DFT results

At the HSE06 hybrid DFT level, a pair made of a Ca atom occupying a Hf lattice site and an O monovacancy in m-hafnium oxide (on the O site with 3 Hf neighbours at a mean 2.08 Å, net spin 0 μB at charge +2 and 1 μB at charge +1, in a metastable form at charge +1) (remark: one charge is never the lowest (negative U); from an extrapolated curve; such barriers missed their lab check, and real ones can be far lower) shows a classical electron capture barrier at charge +2 from the configuration coordinate diagram of 0.12 eV. According to r2SCAN meta-GGA, a pair made of a Mg atom occupying a Si lattice site and interstitial H in 4H-silicon carbide (on the quasi-cubic site of Si, net spin 2 μB at charge +1 and 1 μB at charge 0, in a metastable form at charge +1) (remark: one charge would lose its carrier to a band; such barriers missed their lab check, and real ones can be far lower) has a classical activation energy for hole capture at charge 0, from the CC diagram of 0.05 eV and a Marcus hole-capture barrier, q = 0 of 0.05 eV. At the HISS level, Sb on La's site in hexagonal La2O3 (space group P-3m1) (net spin 0 μB at charge 0 and 1 μB at charge -1) (remark: one charge is never the lowest (negative U); the host also self-traps holes; such barriers missed their lab check, and real ones can be far lower) shows a classical activation energy for hole capture at charge -1, from the CC diagram of 2.22 eV. According to HISS, a pair made of a W atom occupying a Hf lattice site and interstitial H in HZO (space group No. 7) (net spin 2 μB at charge -1 and 1 μB at charge -2, in a metastable form at charge -2) (remark: such barriers missed their lab check, and real ones can be far lower) has a classical electron capture barrier at charge -1 from the configuration coordinate diagram of 0.01 eV and a Marcus electron-capture barrier, q = -1 of 0.02 eV. According to HISS, P on O's site in beta-Ga2O3 (space group C2/m) (on the O site with 4 Ga neighbours at a mean 2.01 Å, net spin 1 μB at charge +4 and 0 μB at charge +3) (remark: it has rearranged away from the named sites; one charge is never the lowest (negative U); the same atoms are lower as another defect; an unsure charge correction; one vibration describes it poorly; such barriers missed their lab check, and real ones can be far lower) has a classical electron capture barrier at charge +4 from the configuration coordinate diagram of 0.71 eV and a Marcus electron-capture barrier, q = +4 of 0.34 eV. At the HISS level, a pair made of a N atom occupying an O lattice site and interstitial H in c-indium oxide (net spin 1 μB at charge +3 and 0 μB at charge +2, in a metastable form at charge +2) (remark: it has rearranged away from the named sites; one charge is never the lowest (negative U); the pair isn't bound at some charges; the carrier changes its orbital on the way; the host also self-traps holes; from an extrapolated curve; such barriers missed their lab check, and real ones can be far lower) shows a classical activation energy for hole capture at charge +2, from the CC diagram of 0.04 eV. At the DD-r²SCAN level, a pair made of substitutional Al and substitutional Zn in c-silicon (net spin 1 μB at charge 0 and 0 μB at charge -1) (remark: depends on the cell's size; from an extrapolated curve; such barriers missed their lab check, and real ones can be far lower) shows a classical electron capture barrier at charge 0 from the configuration coordinate diagram of 1.82 eV and a classical activation energy for hole capture at charge -1, from the CC diagram of 0.52 eV. According to HSE06 hybrid DFT, a pair made of an Al atom occupying a Ga lattice site and a P atom occupying a N lattice site in α-gallium nitride (net spin 1 μB at charge +1 and 0 μB at charge 0) (remark: the pair isn't bound at some charges; such barriers missed their lab check, and real ones can be far lower) has a classical electron capture barrier at charge +1 from the configuration coordinate diagram of 2.45 eV.